DFT results

Task: estimate the HSE06 result for Ge<sub>2</sub>ON<sub>2</sub> (Cmc2<sub>1</sub>).
Answer: calculated lowest direct bandgap 4.65 eV

Task: estimate the r²SCAN result for the neutral point defect Vac<sub>O</sub> in rosiaite-type CoGeTeO<sub>6</sub> (μ_O at the O-rich limit).
Answer: E<sub>form</sub> 2.98 eV

Task: estimate the DD-r2SCANH with spin-orbit coupling result for LiAgRe<sub>2</sub>O<sub>8</sub> (I-4).
Answer: calculated bandgap energy 4.75 eV

Task: estimate the HSE06 result for SrCa<sub>3</sub>GeSi (P2<sub>1</sub>/m).
Answer: calculated lowest direct bandgap 0.81 eV, calculated electronic band gap E<sub>g</sub> with SOC included 0.80 eV, ρ 2.91 g/cm³ and formation energy with respect to competing phases 4 meV/atom

Task: estimate the PBEsol result for Nb<sub>6</sub>Hg<sub>2</sub>Zn (I4/mmm).
Answer: calculated bandgap energy 0.00 eV

Task: estimate the r²SCAN result for Pd<sub>2</sub>Pt<sub>2</sub>Cu<sub>5</sub>Au<sub>11</sub> (C2/m).
Answer: mean atomic volume 15.6 A^3/atom

Q: What does r²SCAN give for La<sub>7</sub>Se<sub>10</sub> (P-1)?
A: The net magnetization is 0.00 μB per atom.

Q: What does r²SCAN give for NaHfTi<sub>2</sub>Ta<sub>4</sub>Bi<sub>2</sub> (P4/mmm)?
A: The net magnetization is 0.00 μB per atom.